First-principles data

crystal & case & theory & remark & solution energy E$_{sol}$ (gas-phase reference, negative = bound) [eV] \\
\hline
As$_{2}$Se$_{3}$ (amorphous) & one H2 molecule, lowest-energy site in one cell, centered 3 Å from the nearest atom of the pristine glass, shortest contact H–Se 3.00 Å & PBE0-D3(BJ) on r2SCAN+rVV10 geometries & not checked against measurements; a learned potential made the glass & -0.12 \\